DFT results

crystal & case & functional & remark & result \\
\hline
amorphous SiO2 of low density & one HF molecule, at one cell's bottleneck, in a ring of 11 Si and 11 O atoms, centred 2.4 Å from the nearest atom of the undisturbed glass, closest contact H to O 1.67 Å, at the transition state & r2SCAN+rVV10 & the glass is a bond-switching model; one of the path's saddles is unconfirmed, so the barrier may be too low & Bader charge of the molecule -0.03 e; bond length in the molecule 0.948 Å; largest displacement of an atom of the glass 0.50 Å; strain energy of the glass 0.17 eV \\
porous OSG low-k dielectric (SiCOH) with Si:CH3 = 3:2 (represented by Si27C18O45H54) & one CH4 molecule, at one cell's bottleneck, centred 2.66 Å from the nearest atom of the undisturbed glass, closest contact H to H 2.25 Å, at the transition state & r2SCAN+rVV10 & the glass is a bond-switching model; one of the path's saddles is unconfirmed, so the barrier may be too low & Bader charge of the molecule -0.01 e; longest bond length in the molecule 1.092 Å; largest displacement of an atom of the glass 0.17 Å; strain energy of the glass 0.01 eV \\
amorphous silicon oxycarbide with 9% C and no H (modelled as Si42C10O64) & one CO molecule, at one cell's lowest site, centred 3.41 Å from the nearest atom of the undisturbed glass, closest contact O to O 3.17 Å, at rest & r2SCAN+rVV10 & the glass is a bond-switching model; for the intact gas, which may also react with the glass & Bader charge of the molecule 0.00 e; bond length in the molecule 1.135 Å; largest displacement of an atom of the glass 0.03 Å; strain energy of the glass 0.00 eV \\